DFT results

With r2SCAN+rVV10, we obtain for hexagonal NdGa₂ (0001) deposited on γ-Sr₂GeSe₄ (100) a minimum distance across the interface d_min of 2.84 angstrom and an interfacial dipole of 0.903 eV.
Calculations on tetragonal MoO₂ (100) deposited on monoclinic InTaO₄ (010) with r2SCAN+rVV10 yield a minimum distance across the interface d_min of 2.04 angstrom and an interfacial dipole of 1.16 eV.
With r2SCAN+rVV10, we obtain for cubic RuAl (110) deposited on hexagonal SrAgP (101̄0) a minimum distance across the interface d_min of 2.25 angstrom and an interfacial dipole of 1.31 eV.
Calculations on R-3m MoB2(10-11) on R-3m CuInO2(01-12) with r2SCAN+rVV10 yield a minimum distance across the interface d_min of 1.48 angstrom and an interfacial dipole of 0.107 eV.